Calculated properties

K2CuTaSe4 (space group #70), neutral Cu monovacancy (V(Cu))
functional: r2SCAN
change in total supercell magnetisation on introducing a vacancy: 0.00 μ_B